{"formula": "amorphous phase of LaAlO₃", "case": "reaction La-O + H2 → La-H + H-O of one molecule with one La-O bond, at one 2.22 Å La–O bond chosen for a low-energy product, with the attacked La bonded to 6 O and the leaving O bonded to 3 La at 118° and 127° to the bond, in the product", "xc": "r2SCAN+rVV10", "remark": "a learned potential made the glass; the attacked bond doesn't fully break", "net Bader charge of the lanthanum atom under attack [e]": 2.18, "Bader charge on the leaving O atom [e]": -1.36, "net atomic charge of the molecule's attacking H from Bader analysis [e]": -0.65, "Bader effective charge of the H atom that undergoes transfer [e]": 0.62}
{"formula": "amorphous phase of La₂Si₂O₇", "case": "reaction La-O + HCl → La-Cl + H-O of one molecule with one La-O bond, one representative 2.51 Å bond, the attacked lanthanum having 7 O neighbours and the leaving O having 1 Si and 2 La neighbours at 97° and 136° from the bond, in the reacted configuration", "xc": "r2SCAN+rVV10", "remark": "a learned potential made the glass; other bonds change too; the molecule falls apart with no barrier; the attacked bond doesn't fully break", "net Bader charge of the lanthanum atom under attack [e]": 2.20, "Bader charge on the leaving O atom [e]": -1.48, "atoms-in-molecules (AIM) net charge of the molecule's chlorine [e]": -0.72, "Bader effective charge of the H atom that undergoes transfer [e]": 0.62}